DFT results

Calculations on the reaction Zr* + 4 F* + 2 Zn(C2H5)2(g) → Zr vacancy + ZrF2(C2H5)2(g) + 2 ZnF(C2H5)(g) at a top Zr atom (originally bonded to 6 F) on ZrF4 in amorphous form (1.39 nm² supercell) with HSE06-D3(BJ)//r²SCAN+rVV10 (remark: r2SCAN+rVV10 missed its lab check on which materials etch; one site of one small amorphous model) yield an overall reaction energy per atom removed of 5.09 eV.

Calculations on the reaction Ga* + 3 F* + 2 HNMe2(g) → GaF(NMe2)2(g) + 2 HF(g) at the added Ga atom (originally bonded to 6 F) on GaF3(01-12) with one added GaF3 unit (2.01 nm² supercell) with RPBE//r²SCAN+rVV10 (remark: r2SCAN+rVV10 missed its lab check on which materials etch) yield an overall reaction energy per atom removed of 1.92 eV.

Calculations on the reaction Zr* + 4 F* + HCl(g) → Zr vacancy + ZrF3Cl(g) + HF(g) at a top Zr atom (originally bonded to 6 F; already out on the surface, 6.4 Å from its lattice site) on fluorinated (-111) facet of m-ZrO2 carrying 18.0 F per square nanometre (reconstructed surface, 1.33 nm² cell) with HSE06-D3(BJ)//r²SCAN+rVV10 (remark: r2SCAN+rVV10 missed its lab check on which materials etch; the surface has many rebuilt forms, and lower ones may exist; the surface is metastable, as it has a lower form) yield an overall reaction energy per atom removed of 2.60 eV.

With r²SCAN+rVV10, we obtain for the reaction Hf* + 4 F* + 4 Zn(C2H5)2(g) → Hf vacancy + Hf(C2H5)4(g) + 4 ZnF(C2H5)(g) at a top Hf atom (originally bonded to 6 F) on HfF4 in amorphous form (1.39 nm² supercell) (remark: this method missed its lab check on which materials etch; one site of one small amorphous model) an overall reaction energy per atom removed of 7.87 eV.

With r²SCAN+rVV10, we obtain for the reaction Zn* + 2 F* + H(Me2amd)(g) → ZnF(Me2amd)(g) + HF(g) (Me2amd = N,N'-dimethylacetamidinate) at the added Zn atom (originally bonded to 5 F) on ZnF2(110) with one added ZnF2 unit (1.65 nm² supercell) (remark: this method missed its lab check on which materials etch) an overall reaction energy per atom removed of 2.42 eV.

Calculations on the reaction Sc* + 3 F* + NH3(g) → Sc vacancy + ScF2(NH2)(g) + HF(g) at a top Sc atom (originally bonded to 5 F) on ScF3(100) at its fivefold site (1.62 nm² cell) with r²SCAN+rVV10 (remark: this method missed its lab check on which materials etch; includes a rearrangement of the surface; the vacancy's form may be peculiar to r2SCAN+rVV10) yield an overall reaction energy per atom removed of 6.70 eV.

Calculations on the reaction La* + 3 Cl* + Htfac(g) → La vacancy + LaCl2(tfac)(g) + HCl(g) (tfac = trifluoroacetylacetonate) at a top La atom (originally bonded to 8 Cl) on LaCl3(10-10) surface (1.96 nm² supercell) with HSE06-D3(BJ)//r²SCAN+rVV10 (remark: r2SCAN+rVV10 missed its lab check on which materials etch) yield an overall reaction energy per atom removed of 4.54 eV.

Calculations on the reaction Cu* + HCl(g) + CO(g) → Cu vacancy holding 1 H + CuCl(CO)(g) at a top Cu atom (originally bonded to 1 O) on clean Cu2O(111) surface (1.24 nm² supercell) with HSE06-D3(BJ)//r²SCAN+rVV10 (remark: not checked against measurements; its electronic state is in doubt) yield an overall reaction energy per atom removed of 0.44 eV.

Calculations on the etch reaction SnF4(s) + 4 H2O(g) → Sn(OH)4(g) + 4 HF(g) of bulk solid phase of SnF4 (space group I4/mmm) with HSE06-D3(BJ)//r²SCAN+rVV10 (remark: only r2SCAN+rVV10 has a lab check's verdict) yield an overall reaction energy per atom removed of 2.74 eV.

With ωB97M-V//r²SCAN+rVV10, we obtain for the etch reaction InF3(s) + 3 Htfac(g) → In(tfac)3(g) + 3 HF(g) (tfac = trifluoroacetylacetonate) of bulk solid phase of InF3 (space group R-3c) (remark: only r2SCAN+rVV10 has a lab check's verdict) an overall reaction energy per atom removed of 1.55 eV.

Calculations on the reaction Al* + 3 F* + C2H6(g) → Al vacancy + AlF2(C2H5)(g) + HF(g) at a top Al atom (originally bonded to 6 F) on α-AlF3(01-12) at its sixfold site (1.92 nm² cell) with RPBE//r²SCAN+rVV10 (remark: r2SCAN+rVV10 missed its lab check on which materials etch) yield an overall reaction energy per atom removed of 5.06 eV.

Calculations on the etch reaction MgF2(s) + en(g) → MgF2(en)(g) (en = ethylenediamine) of bulk solid phase of MgF2 (space group P42/mnm) with HSE06-D3(BJ)//r²SCAN+rVV10 (remark: only r2SCAN+rVV10 has a lab check's verdict) yield an overall reaction energy per atom removed of 2.15 eV.